{"compound": "the reaction star-C4* → CCC* + C* on Ru(10-15)", "system": "star-C4: three bare carbon atoms around a fourth", "method": "optB88-vdW//rev-vdW-DF2", "remark": "not checked against measurements", "surface reaction energy ΔE, each adsorbate in its own cell [eV]": -1.13}
{"compound": "clean Cu(111) surface", "system": "reaction C2H5* → C2H4 + H* at a full inhibitor layer of iodoethane (bound by EtI → C2H5* + I*; 2.7 per nm²), 1.48 nm² of surface per supercell", "method": "transition-state theory on r²SCAN+rVV10", "remark": "this method missed its lab check on layers' densities and losses", "log10 of the first-order rate constant for desorption of the gaseous product in s⁻¹ at 250 °C": 12.5}
{"compound": "Cl-adsorbed NiSi(010) (0.9 atoms/nm² on the bare surface, Pnma setting with b shortest)", "system": "reaction HCl(g) → Cl(surface) + 1/2 H2(g), periodic surface cell, 1.13 nm² in area", "method": "rev-vdW-DF2//r²SCAN+rVV10", "remark": "not checked against measurements; the starting surface has a lower form", "ΔEr averaged over coverage from 0 to this value [eV]": -1.47}
{"compound": "the reaction C2H5* → C2H4* + H* on Al-terminated θ-CuAl2(001)", "method": "rev-vdW-DF2", "remark": "not checked against measurements", "surface reaction energy ΔE, each adsorbate in its own cell [eV]": 0.22}
{"compound": "clean Si0.25Ge0.75(001)-2×1", "system": "band of the antisymmetric deformation of GeH3 bonded to Si (2 modes per cell) at the reacting site after the step GeH4(g) → GeH3* + H* (at the two atoms of one dimer (bare Si and bare Si)), 2.5 nm² cell", "method": "PBEsol", "remark": "not checked against measurements; the product may have lower forms", "per-cell infrared absorption intensity for light polarized normal to the surface [km/mol]": 1.7}
{"compound": "Cu2O(100) with 5.6 bridging OH/nm² (model of native copper oxide)", "system": "reaction O-H* + Ru(EtCp)(NC4H4) → O-Ru(EtCp)* + pyrrole (Ru(EtCp)(NC4H4) = (ethylcyclopentadienyl)(pyrrolyl)ruthenium), 1.43 nm² of surface per supercell", "method": "optB88-vdW//r²SCAN+rVV10", "remark": "r2SCAN+rVV10 missed its lab check on barriers; a higher saddle may lie on the way", "Ea from the adsorbed state [eV]": 1.37, "TS energy relative to separated reactants [eV]": 0.16}
{"compound": "otherwise H-passivated Ge(001)-2×1 surface", "system": "reaction SiH3Cl(g) → SiH2Cl* + H* (dissociative adsorption) at the two atoms of one dimer (bare Ge and bare Ge), slab model with a 2.56 nm² lateral cell", "method": "HSE06-D3(BJ)//r²SCAN+rVV10 with a ωB97M-V cluster correction", "remark": "r2SCAN+rVV10 missed its lab check on barriers", "activation barrier from the adsorbed state [eV]": 0.68, "transition state energy with respect to the isolated reactants [eV]": 0.16, "reverse activation energy [eV]": 2.00, "energetic span of the reaction path (largest rise from any state to a later one) [eV]": 0.68}
{"compound": "zinc blende Si0.5Ge0.5", "space_group": "F-43m", "system": "oxygen–boron complex (O_i–B_Si), -1 charge state in the ordered alloy", "method": "r2SCAN", "remark": "such values missed their lab check; one k-point can split like atoms by about 0.3 eV", "Ge 2p binding energy shift relative to defect-free bulk in the initial-state approximation (single atom 1.0 Å from the defect centre) [eV]": -0.37, "Si 2p binding energy shift relative to defect-free bulk in the initial-state approximation (single atom 2.8 Å from the defect centre) [eV]": -0.26, "Ge 2p binding energy shift relative to defect-free bulk in the initial-state approximation (single atom 2.8 Å from the defect centre) [eV]": -0.27, "Ge 2p binding energy shift relative to defect-free bulk in the initial-state approximation (single atom 2.9 Å from the defect centre) [eV]": -0.27, "Si 2p binding energy shift relative to defect-free bulk in the initial-state approximation (single atom 3.0 Å from the defect centre) [eV]": -0.42, "Si 2p binding energy shift relative to defect-free bulk in the initial-state approximation (single atom 3.1 Å from the defect centre) [eV]": -0.42}
{"compound": "oxygen vacancy in low-density amorphous InGaZnO4 (5.53 g/cm³)", "system": "sample #7, 168 atoms", "method": "HSE06 (relaxed in HSE06) + transition-state theory with r²SCAN prefactors", "remark": "a learned potential made the glass; not checked against measurements", "Ea of defect diffusion in charge state +2, 100–400 °C [eV]": 1.69, "log10 of the frequency factor D0 for diffusion in cm²/s, charge +2, 100–400 °C": -0.8}
{"compound": "non-crystalline Al2O3 with 7.2 surface OH groups per square nanometer", "system": "reaction O-H* + MoO2Cl2 → O-MoO2Cl* + HCl at a full inhibitor layer of pyridine (bound by pyridine → pyridine*; 0.9 per nm²), 1.11 nm² of surface per supercell", "method": "r²SCAN+rVV10", "remark": "not checked against measurements; one patch of a glass that a learned potential made; the slab has a lower form", "TS energy relative to separated reactants [eV]": -0.94, "Ea from the adsorbed state [eV]": 0.83, "reaction energy between isolated reactants and isolated products [eV]": -1.09}
{"compound": "an O vacancy near the interface of amorphous HfO2 on amorphous InGaZnO4", "system": "0.7 Å into the amorphous HfO2 from interface 2, total charge 0, reaction: the O vacancy + H2 → 2 H on its cations", "method": "HISS", "remark": "one path at one site in one model; not checked against measurements", "reverse activation energy [eV]": 1.62}
{"compound": "additional titanium atom in the amorphous TiN matrix", "system": "relaxation started from the biggest holes in the network, averaged over sites", "method": "r2SCAN", "remark": "a learned potential made the glass", "QTAIM charge of Ti at the equilibrium position [e]": 1.54, "Bader atomic volume of Ti in the relaxed resting position [Å3]": 9.2, "atomic magnetic moment of Ti at a local energy minimum [μ_B]": 0.0, "nearest-neighbour distance from Ti at its equilibrium position [angstrom]": 1.96}